Simulation summary

Compound; System; Functional; Remark; Isotropic ²⁹Si hyperfine coupling a [MHz]; Axial ²⁹Si hyperfine coupling b (A∥ = a + 2b) [MHz]
c-Si; tellurium on a lattice site next to boron on a lattice site, charge 0, spin 1/2, about Cs symmetry, nucleus: Si with 4 Si at 2.36 Å, 4.5 Å from the atom with the most spin; DFT-HSE06; "the cell is far too small for this state; sensitive to the k-mesh; the isotropic part lacks core polarization"; -19.3; 0.12